Simulation summary

With HSE, we obtain for the S_Te defect in CdHg₂Se₂Te [Cm] (substitution level 1/6) a computed widest gap near the Fermi level of 0.417 eV and a computed gap between filled and empty levels of 0.417 eV.

Calculations on the Ti_Nb× defect (4-fold site) in zinc titanium niobium oxide (ZnTiNb₂O₈) [P2] (supercell size: 24 atoms) with mBEEF yield a net spin moment of the cell of 1 μB.

Calculations on the Co-Cu-Ni-Al compound Co₃Cu₂NiAl₆ [Pm] with SG4 (remark: doubtful) yield a density of states within about 0.4 eV of the Fermi level of 0.489 states/eV per atom.

Calculations on a neutral Cl vacancy (4-fold site) in Sr4OCl6 [P63mc] (44-atom cell) with r2SCAN+D4 yield a net spin moment of the cell of 1 μB and a largest spin moment on one atom of 0.025 μB.

With PET-OMat-S (machine-learned potential), we obtain for the (101̄0) surface of Sc-Ir-Ga-Al compound Sc₃IrGa₂Al₃ [P6̄2m] (11.5 Å thin film) a surface energy of 1.45 J/m2.

With HSE03, we obtain for the (010) surface of CFe₂Ge₂ScY [Cm] (5.8 Å thin film) (remark: doubtful) a work function of 4.06 eV.

With HSE, we obtain for Au₃In₃S₃SeTe₂ [Cm] (remark: doubtful: this method may have relaxed the cell to another structure than the given one) a formation energy of -0.27 eV/atom.

With r²SCAN, we obtain for the Cu_Rh defect (14-fold site) in titanium iron rhodium boride (Ti₂FeRh₅B₂) [P4/mbm] (substitution level 1/20) a density of states within about 0.4 eV of the Fermi level of 0.627 states/eV per atom, a spin polarisation near the Fermi level of -3.06 %, a net spin moment of the cell of 20.71 μB and a largest spin moment on one atom of 3.386 μB.

Calculations on the (100) surface of AsCa₂MgSb [Cmc2₁] (8.8 Å thin film) with r2SCAN+D3(BJ) yield an electron affinity of 2.81 eV.

Calculations on the (001) surface of Ca-Pd-Au compound Ca₂Pd₂Au₃ [C2/m] (12.8 Å thin film) with DFT-LDA (remark: doubtful: it includes the strain energy of another functional's geometry) yield a surface energy of 1.66 J/m2.

Calculations on the Ru_Co defect in Heusler AlCo₂Ta (substitution level 1/16) with DFT-LDA yield a density of states within about 0.4 eV of the Fermi level of 0.795 states/eV per atom, a spin polarisation near the Fermi level of -5.18 %, a net spin moment of the cell of 9.869 μB and a largest spin moment on one atom of 0.923 μB.

With GGA-PBEsol, we obtain for the Mn_Ni defect in Fe-Ir-Ni compound Fe₂Ir₉Ni [P4/mmm] (substitution level 1/4) (remark: doubtful) a substitution energy of -1.38 eV.

With HSEsol, we obtain for the (110) surface of MnCoGa [I4mm] (10.4 Å film) (remark: doubtful: it includes the strain energy of another functional's geometry) a surface energy of 1.63 J/m2.

Calculations on AuCaIn₄IrSr [P1] with GGA-PBEsol yield a formation energy of -0.50 eV/atom.

Calculations on a (100)-oriented film of Nb-Au compound Nb₂Au (thickness ≈ 8 Å, Zr substituted for the outermost Nb) with r²SCAN yield a work function of 3.56 eV.

Calculations on the (100) surface of Sr-Ag-Ga compound SrAg₃Ga [I4mm] (9.4 Å thin film) with r²SCAN yield a mean distance to the nearest neighbour of 2.701 Å, a distance between the film's outermost nuclei of 8.000 Å and a shortest distance between two atoms of 2.542 Å.